When ErPdCu4 (F-43m) is calculated with r2SCAN meta-GGA, the electrical resistivity of a square nanowire 8 nm wide at 300 K (r2SCAN, with any SOC correction) is 33.3 μΩ cm, the electron Drude lifetime τD at T = 300 K from r2SCAN, with spin–orbit correction if any is 12.2 fs, the phonon-limited resistivity at 77 K from the Ziman formula (r2SCAN, including any spin-orbit correction) is 2.83 μΩ cm, the plasma frequency (r2SCAN, with any SOC correction) is 4.94 eV, the temperature coefficient of the phonon-limited resistivity at 300 K is 0.356 % per K and the ρ_max/ρ_min over directions (r2SCAN, SOC-corrected where applicable) is 1.00.

We ran r2SCAN meta-GGA on Sr2Ag12Al5 (R-3m) and found that its electrical resistivity of a square nanowire 8 nm wide at 300 K (r2SCAN, with any SOC correction) is 43.9 μΩ cm, its electron Drude lifetime τD at T = 300 K from r2SCAN, with spin–orbit correction if any is 16.8 fs, its phonon-limited resistivity at 77 K from the Ziman formula (r2SCAN, including any spin-orbit correction) is 3.10 μΩ cm, its plasma frequency (r2SCAN, with any SOC correction) is 4.09 eV, its phonon-limited TCR at 300 K (r2SCAN, including any SOC correction) is 0.357 % per K and its ρ_max/ρ_min over directions (r2SCAN, SOC-corrected where applicable) is 1.18.

When CsGa7 (R-3m) is calculated with r2SCAN meta-GGA, the electrical resistivity of a square nanowire 8 nm wide at 300 K (r2SCAN, with any SOC correction) is 108.7 μΩ cm, the electron Drude lifetime τD at T = 300 K from r2SCAN, with spin–orbit correction if any is 7.3 fs, the phonon-limited resistivity at 77 K from the Ziman formula (r2SCAN, including any spin-orbit correction) is 20.14 μΩ cm, the plasma frequency (r2SCAN, with any SOC correction) is 2.58 eV, the phonon-limited TCR at 300 K (r2SCAN, including any SOC correction) is 0.348 % per K and the ratio of the largest to the smallest principal resistivity is 10.58.

We ran r2SCAN meta-GGA on Sc6S5 (C2/m) and found that its electrical resistivity of a square nanowire 8 nm wide at 300 K (r2SCAN, with any SOC correction) is 94.4 μΩ cm, its electron Drude lifetime τD at T = 300 K from r2SCAN, with spin–orbit correction if any is 12.9 fs, its phonon-limited resistivity at 77 K from the Ziman formula (r2SCAN, including any spin-orbit correction) is 7.58 μΩ cm, its plasma frequency (r2SCAN, with any SOC correction) is 2.44 eV, its phonon-limited TCR at 300 K (r2SCAN, including any SOC correction) is 0.384 % per K and its ratio of the largest to the smallest principal resistivity is 1.08.

We ran r2SCAN meta-GGA on Ca2N (R-3m) and found that its electrical resistivity of a square nanowire 8 nm wide at 300 K (r2SCAN, with any SOC correction) is 26.2 μΩ cm, its electron Drude lifetime τD at T = 300 K from r2SCAN, with spin–orbit correction if any is 62.7 fs, its phonon-limited resistivity at 77 K from the Ziman formula (r2SCAN, including any spin-orbit correction) is 0.88 μΩ cm, its plasma frequency (r2SCAN, with any SOC correction) is 2.82 eV, its phonon-limited TCR at 300 K (r2SCAN, including any SOC correction) is 0.410 % per K and its ratio of the largest to the smallest principal resistivity is 21.33.

We ran r2SCAN meta-GGA on Ti2GeSi3 (Amm2) (spin-orbit: if heavy) and found that its electrical resistivity of a square nanowire 8 nm wide at 300 K (r2SCAN, with any SOC correction) is 33.6 μΩ cm.

When La2O (P4/mmm) is calculated with r2SCAN meta-GGA, the electrical resistivity of a square nanowire 8 nm wide at 300 K (r2SCAN, with any SOC correction) is 61.7 μΩ cm, the electron Drude lifetime τD at T = 300 K from r2SCAN, with spin–orbit correction if any is 3.0 fs, the phonon-limited resistivity at 77 K from the Ziman formula (r2SCAN, including any spin-orbit correction) is 11.61 μΩ cm, the plasma frequency (r2SCAN, with any SOC correction) is 5.31 eV, the phonon-limited TCR at 300 K (r2SCAN, including any SOC correction) is 0.350 % per K and the ρ_max/ρ_min over directions (r2SCAN, SOC-corrected where applicable) is 1.14.

When ErNiGa4 (Cmcm) is calculated with r2SCAN meta-GGA, the electrical resistivity of a square nanowire 8 nm wide at 300 K (r2SCAN, with any SOC correction) is 29.1 μΩ cm, the electron Drude lifetime τD at T = 300 K from r2SCAN, with spin–orbit correction if any is 9.5 fs, the phonon-limited resistivity at 77 K from the Ziman formula (r2SCAN, including any spin-orbit correction) is 3.96 μΩ cm, the plasma frequency (r2SCAN, with any SOC correction) is 4.90 eV, the temperature coefficient of the phonon-limited resistivity at 300 K is 0.352 % per K and the ρ_max/ρ_min over directions (r2SCAN, SOC-corrected where applicable) is 2.35.

We ran r2SCAN meta-GGA on Ti4MoC5 (R-3m) and found that its electrical resistivity of a square nanowire 8 nm wide at 300 K (r2SCAN, with any SOC correction) is 64.8 μΩ cm, its Drude relaxation time at 300 K is 9.25 fs, its phonon-limited resistivity at 77 K from the Ziman formula (r2SCAN, including any spin-orbit correction) is 4.37 μΩ cm, its r2SCAN plasma frequency is 3.75 eV, its phonon-limited TCR at 300 K (r2SCAN, including any SOC correction) is 0.427 % per K and its ρ_max/ρ_min over directions (r2SCAN, SOC-corrected where applicable) is 1.10.

When Pd5ZnP (P4/mmm) is calculated with r2SCAN meta-GGA, the electrical resistivity of a square nanowire 8 nm wide at 300 K (r2SCAN, with any SOC correction) is 21.4 μΩ cm, the electron Drude lifetime τD at T = 300 K from r2SCAN, with spin–orbit correction if any is 18.5 fs, the phonon-limited resistivity at 77 K from the Ziman formula (r2SCAN, including any spin-orbit correction) is 2.17 μΩ cm, the plasma frequency (r2SCAN, with any SOC correction) is 4.66 eV, the phonon-limited TCR at 300 K (r2SCAN, including any SOC correction) is 0.359 % per K and the ρ_max/ρ_min over directions (r2SCAN, SOC-corrected where applicable) is 1.22.

We ran r2SCAN meta-GGA on Y2Rh3In (R-3m) (spin-orbit: if heavy) and found that its electrical resistivity of a square nanowire 8 nm wide at 300 K (r2SCAN, with any SOC correction) is 34.5 μΩ cm.

We ran r2SCAN meta-GGA on ZrTi2O (Cmmm) and found that its electrical resistivity of a square nanowire 8 nm wide at 300 K (r2SCAN, with any SOC correction) is 31.8 μΩ cm, its electron Drude lifetime τD at T = 300 K from r2SCAN, with spin–orbit correction if any is 13.2 fs, its phonon-limited resistivity at 77 K from the Ziman formula (r2SCAN, including any spin-orbit correction) is 2.59 μΩ cm, its plasma frequency (r2SCAN, with any SOC correction) is 3.64 eV, its temperature coefficient of the phonon-limited resistivity at 300 K is 0.403 % per K and its ρ_max/ρ_min over directions (r2SCAN, SOC-corrected where applicable) is 1.85.